Compound; System; Method; Remark; Result
a-In-Ga-O (cation ratio In:Ga = 2:1); "O atom (bonded to 3 In and 1 Ga; 3.24 Å from the defect) at an O vacancy (charge 0; the missing O was bonded to 2 In and 2 Ga; nearest metals In at 1.7 Å, Ga at 1.7 Å, In at 2.1 Å, Ga at 2.9 Å and Ga at 3.6 Å)"; HSE06 on r2SCAN geometries; "such values missed their lab check; a learned potential made the glass; includes a lasting rearrangement of the glass"; ¹⁷O QCC (C_Q) -2.69 MHz
amorphous In-Ga-Zn oxide (In:Ga:Zn = 5:1:6); "O atom (bonded to 4 Zn; 3.91 Å from the defect) at interstitial H (charge -1; as H on metal; nearest metals Zn at 1.7 Å, In at 1.9 Å, Zn at 2.2 Å, Zn at 3.3 Å and In at 3.5 Å)"; HSE06 on r2SCAN geometries; "such values missed their lab check; a learned potential made the glass; usually not the lowest form at this charge"; ¹⁷O QCC (C_Q) 2.47 MHz
amorphous In-Ga-Zn oxide (In:Ga:Zn = 1:1:4); "O atom (bonded to 4 Zn; 2.85 Å from the defect) at an O vacancy (charge 0; the missing O was bonded to 3 Zn; nearest metals Zn at 1.6 Å, Zn at 1.7 Å, Zn at 2.1 Å, Zn at 3.0 Å and Zn at 3.0 Å)"; LAK on r2SCAN geometries; "such values missed their lab check; a learned potential made the glass"; ¹⁷O QCC (C_Q) 1.99 MHz
a-Ga-Zn-O (cation ratio Ga:Zn = 5:1); "O atom (neighbours Ga at 1.80 Å (which has 4 O), Ga at 1.84 Å (3 O); 3.79 Å from the defect) at an O vacancy holding one H (charge -1; as H on metal; the missing O was bonded to 3 Ga; nearest metals Ga at 1.9 Å, Ga at 2.0 Å, Ga at 2.5 Å, Ga at 2.9 Å and Zn at 3.0 Å)"; LAK on r2SCAN geometries; "such values missed their lab check; a learned potential made the glass; metals trap two of the electrons; includes a lasting rearrangement of the glass"; "¹⁷O QCC (C_Q) 4.89 MHz; EFG asymmetry parameter η 0.86"
amorphous Ga-Zn oxide (Ga:Zn = 2:1); "O atom (bonded to 3 Ga; 2.22 Å from the defect) at an O vacancy with one H 2.6 Å away (charge -1; as H on metal; the missing O was bonded to 3 Ga; the metals nearest to the vacant site are Ga at 1.4 Å, Ga at 1.6 Å, Ga at 2.2 Å, Ga at 3.4 Å and Zn at 3.4 Å)"; HSE06 on r2SCAN geometries; "such values missed their lab check; a learned potential made the glass; metals trap two of the electrons"; ¹⁷O QCC (C_Q) 6.39 MHz
amorphous Ga2O3; O atom (bonded to 3 Ga at 1.90 to 1.95 Å), defect-free quenched configuration #8; HSE06 on r2SCAN geometries; "such values missed their lab check; a learned potential made the glass"; ¹⁷O QCC (C_Q) 6.27 MHz
a-In-Zn-O (cation ratio In:Zn = 1:5); "O atom (bonded to 1 In and 3 Zn; 3.14 Å from the defect) at an O vacancy holding two H (charge 0; as two H on metals; the missing O was bonded to 2 In and 2 Zn; nearest metals Zn at 2.1 Å, Zn at 2.1 Å, In at 2.2 Å, In at 2.8 Å and Zn at 3.2 Å)"; r2SCAN; "such values missed their lab check; a learned potential made the glass"; "¹⁷O QCC (C_Q) -1.58 MHz; EFG asymmetry parameter η 0.54"
In-Ga-Zn oxide (amorphous, 2:1:3 metal atomic ratio); "O atom (bonded to 4 Zn; 3.28 Å from the defect) at an O vacancy holding one H (charge -1; as H on metal; the missing O was bonded to 2 In and 2 Zn; nearest metals In at 2.2 Å, In at 2.3 Å, Zn at 2.4 Å, Ga at 2.9 Å and Zn at 3.0 Å)"; r2SCAN; "such values missed their lab check; a learned potential made the glass; it may ionize in a larger cell; metals trap two of the electrons, and in HSE06 such forms are almost never as stable as charge +1"; "¹⁷O QCC (C_Q) -2.66 MHz; EFG asymmetry parameter η 0.06"
amorphous In-Ga-Zn oxide (In:Ga:Zn = 1:4:1); "O atom (bonded to 1 In, 1 Ga and 1 Zn; 3.35 Å from the defect) at an O vacancy (charge +2; the missing O was bonded to 1 In, 1 Ga and 1 Zn; nearest metals Ga at 2.4 Å, Zn at 2.6 Å, In at 2.6 Å, Ga at 2.8 Å and Ga at 2.9 Å)"; LAK on r2SCAN geometries; "such values missed their lab check; a learned potential made the glass"; ¹⁷O QCC (C_Q) 5.18 MHz
a-In-Ga-O (cation ratio In:Ga = 3:1); "O atom (bonded to 4 In; to 3 In without the defect; 3.42 Å from the defect) at interstitial H (charge -1; as H on metal; nearest metals In at 1.9 Å, In at 1.9 Å, In at 2.4 Å, In at 3.1 Å and In at 3.2 Å)"; HSE06 on r2SCAN geometries; "such values missed their lab check; a learned potential made the glass; usually not the lowest form at this charge"; ¹⁷O QCC (C_Q) 3.54 MHz
a-Ga-Zn-O (cation ratio Ga:Zn = 1:1); O atom (bonded to 3 Ga at 1.83 to 1.90 Å), defect-free quenched configuration #6; r2SCAN; "such values missed their lab check; a learned potential made the glass"; "¹⁷O QCC (C_Q) 5.59 MHz; EFG asymmetry parameter η 0.57"
In-Ga-Zn oxide (amorphous, 2:1:1 metal atomic ratio); "O atom (bonded to 3 In and 1 Ga; 3.22 Å from the defect) at an O vacancy (charge 0; the missing O was bonded to 3 In and 1 Zn; nearest metals In at 1.8 Å, Zn at 2.1 Å, In at 2.3 Å, In at 2.3 Å and Ga at 3.3 Å)"; HSE06 on r2SCAN geometries; "such values missed their lab check; a learned potential made the glass"; ¹⁷O QCC (C_Q) -1.66 MHz
In-Ga-Zn oxide (amorphous, 3:2:1 metal atomic ratio); "O atom (bonded to 1 In and 2 Ga; 3.73 Å from the defect) at an O vacancy (charge +2; the missing O was bonded to 1 In and 2 Ga; nearest metals In at 2.2 Å, Ga at 2.4 Å, Ga at 3.2 Å, In at 3.7 Å and Ga at 3.8 Å)"; r2SCAN; "such values missed their lab check; a learned potential made the glass"; "¹⁷O QCC (C_Q) 5.81 MHz; EFG asymmetry parameter η 0.15"
amorphous In-Ga-Zn oxide (In:Ga:Zn = 4:1:1); "O atom (bonded to 2 In and 2 Zn; 2.94 Å from the defect) at an O vacancy with one H 4.1 Å away (charge -1; as H on metal; the missing O was bonded to 3 In and 1 Ga; the metals nearest to the vacant site are In at 1.6 Å, In at 1.7 Å, In at 2.5 Å, In at 3.3 Å and In at 3.4 Å)"; LAK on r2SCAN geometries; "such values missed their lab check; a learned potential made the glass; it may ionize in a larger cell; metals trap two of the electrons, and in HSE06 such forms are almost never as stable as charge +1"; ¹⁷O QCC (C_Q) -1.86 MHz
amorphous In-Zn oxide (In:Zn = 5:1); "O atom (bonded to 3 In and 1 Zn; 3.41 Å from the defect) at interstitial H (charge -1; as a hydroxyl; nearest metals Zn at 2.5 Å, Zn at 2.6 Å, In at 2.7 Å, In at 2.7 Å and In at 2.8 Å)"; LAK on r2SCAN geometries; "such values missed their lab check; a learned potential made the glass; it may ionize in a larger cell; metals trap two of the electrons, and in HSE06 such forms are almost never as stable as charge +1"; ¹⁷O QCC (C_Q) -0.96 MHz
a-InGaZnO4 obtained at a quenching rate of 3 K ps⁻¹; "O atom (neighbours Ga at 1.81 Å (which has 5 O), Ga at 1.83 Å (3 O), In at 2.17 Å (5 O); 3.46 Å from the defect) at an O vacancy holding one H (charge -1; as H on metal; the missing O was bonded to 3 Ga; nearest metals Ga at 1.7 Å, Ga at 2.0 Å, Ga at 2.2 Å, Ga at 3.0 Å and Zn at 3.3 Å)"; HSE06 on r2SCAN geometries; "such values missed their lab check; a learned potential made the glass; metals trap two of the electrons, and in HSE06 such forms are almost never as stable as charge +1"; "¹⁷O QCC (C_Q) 4.33 MHz; EFG asymmetry parameter η 0.55"
a-In-Ga-O (cation ratio In:Ga = 1:1); "O atom (bonded to 3 In; 2.95 Å from the defect) at an O vacancy (charge 0; the missing O was bonded to 1 In and 2 Ga; nearest metals In at 1.3 Å, Ga at 1.6 Å, In at 3.5 Å, Ga at 3.5 Å and Ga at 3.5 Å)"; r2SCAN; "such values missed their lab check; a learned potential made the glass; includes a lasting rearrangement of the glass"; "¹⁷O QCC (C_Q) 4.57 MHz; EFG asymmetry parameter η 0.33"
amorphous In-Ga-Zn oxide (In:Ga:Zn = 2:3:1); "O atom (bonded to 2 In and 1 Ga; 3.95 Å from the defect) at an O vacancy (charge +2; the missing O was bonded to 1 In and 2 Ga; nearest metals Ga at 1.9 Å, In at 2.0 Å, Ga at 2.2 Å, In at 2.9 Å and Ga at 3.6 Å)"; HSE06 on r2SCAN geometries; "such values missed their lab check; a learned potential made the glass; includes a lasting rearrangement of the glass"; ¹⁷O QCC (C_Q) 3.18 MHz
amorphous Ga-Zn oxide (Ga:Zn = 1:5); O atom (bonded to 1 Ga and 3 Zn at 1.85 to 2.40 Å), defect-free, quenched sample 5; HSE06 on r2SCAN geometries; "such values missed their lab check; a learned potential made the glass"; ¹⁷O QCC (C_Q) 3.70 MHz
amorphous In-Ga oxide (In:Ga = 1:2); O atom (bonded to 1 In and 2 Ga at 1.87 to 2.18 Å), defect-free, quenched sample 7; HSE06 on r2SCAN geometries; "such values missed their lab check; a learned potential made the glass"; ¹⁷O QCC (C_Q) 6.19 MHz
amorphous In2O3; "O atom (bonded to 4 In; 3.28 Å from the defect) at an O vacancy holding one H (charge +1; as H on metal; the missing O was bonded to 3 In; nearest metals In at 2.1 Å, In at 2.2 Å, In at 2.3 Å, In at 3.1 Å and In at 3.2 Å)"; LAK on r2SCAN geometries; "such values missed their lab check; a learned potential made the glass"; ¹⁷O QCC (C_Q) -2.51 MHz
In-Ga-Zn oxide (amorphous, 3:1:1 metal atomic ratio); "O atom (bonded to 1 In and 2 Ga; 3.93 Å from the defect) at an O vacancy (charge +2; the missing O was bonded to 2 In and 1 Ga; nearest metals Ga at 2.1 Å, In at 2.2 Å, In at 2.3 Å, In at 3.1 Å and Zn at 3.4 Å)"; LAK on r2SCAN geometries; "such values missed their lab check; a learned potential made the glass"; ¹⁷O QCC (C_Q) 4.25 MHz
In-Ga-Zn oxide (amorphous, 1:1:2 metal atomic ratio); "O atom (neighbours Zn at 1.83 Å (which has 3 O), Ga at 1.86 Å (4 O), Ga at 1.91 Å (4 O); 3.4 Å from the defect) at an O vacancy (charge +2; the missing O was bonded to 2 In and 2 Zn; nearest metals Zn at 1.8 Å, In at 2.3 Å, In at 2.3 Å, Zn at 2.8 Å and Ga at 3.3 Å)"; HSE06 on r2SCAN geometries; "such values missed their lab check; a learned potential made the glass"; "¹⁷O QCC (C_Q) 3.17 MHz; EFG asymmetry parameter η 0.42"
a-Ga-Zn-O (cation ratio Ga:Zn = 1:2); "O atom (bonded to 4 Zn; 2.96 Å from the defect) at an O vacancy holding one H (charge +1; as H on metal; the missing O was bonded to 1 Ga and 2 Zn; nearest metals Ga at 1.7 Å, Zn at 2.0 Å, Zn at 2.1 Å, Ga at 3.0 Å and Zn at 3.4 Å)"; r2SCAN; "such values missed their lab check; a learned potential made the glass"; "¹⁷O QCC (C_Q) -1.54 MHz; EFG asymmetry parameter η 0.55"
a-In-Ga-O (cation ratio In:Ga = 1:5); O atom (bonded to 1 In and 2 Ga at 1.84 to 2.13 Å), defect-free quenched configuration #5; r2SCAN; "such values missed their lab check; a learned potential made the glass"; "¹⁷O QCC (C_Q) 5.57 MHz; EFG asymmetry parameter η 0.39"
In-Ga-Zn oxide (amorphous, 5:1:3 metal atomic ratio); "O atom (bonded to 2 In and 2 Zn; 2.65 Å from the defect) at an O vacancy holding two H (charge 0; as two H on metals; the missing O was bonded to 2 In, 1 Ga and 1 Zn; nearest metals Zn at 2.1 Å, Ga at 2.1 Å, In at 2.2 Å, In at 2.3 Å and In at 3.4 Å)"; HSE06 on r2SCAN geometries; "such values missed their lab check; a learned potential made the glass"; ¹⁷O QCC (C_Q) 2.33 MHz
In-Ga-Zn oxide (amorphous, 1:3:6 metal atomic ratio); O atom (bonded to 1 Ga and 3 Zn at 1.92 to 2.09 Å), defect-free quenched configuration #7; r2SCAN; "such values missed their lab check; a learned potential made the glass"; "¹⁷O QCC (C_Q) 2.37 MHz; EFG asymmetry parameter η 0.21"
In-Ga-Zn oxide (amorphous, 10:1:1 metal atomic ratio); "O atom (bonded to 3 In; 2.81 Å from the defect) at an O vacancy holding one H (charge -1; as H on metal; the missing O was bonded to 3 In; nearest metals In at 1.8 Å, In at 2.2 Å, In at 2.2 Å, In at 2.9 Å and In at 3.6 Å)"; r2SCAN; "such values missed their lab check; a learned potential made the glass; it may ionize in a larger cell; metals trap two of the electrons, and in HSE06 such forms are almost never as stable as charge +1"; "¹⁷O QCC (C_Q) 6.04 MHz; EFG asymmetry parameter η 0.26"